Computed values

Compound  Case  Theory  Remark  Initial-state O 1s core-level binding energy shift relative to the O average in the defect-free film [eV]  Initial-state ΔBE(O 1s) vs. the same atom without the defect [eV]
a-InGaZnO<sub>4</sub> obtained at a quenching rate of 270 K ps⁻¹  O atom (bonded to 2 In and 1 Zn; 3.30 Å from the defect) at an O vacancy (charge +2; the missing O was bonded to 1 In and 2 Zn; nearest metals Zn at 1.9 Å, Zn at 2.3 Å, In at 2.4 Å, Zn at 3.3 Å and In at 3.3 Å)  DFT (r2SCAN)  not checked against measurements; a learned potential made the glass; without the cell's charged background, about 0.2 eV higher per unit of positive charge; with the core hole its sign may differ  -0.23  -0.09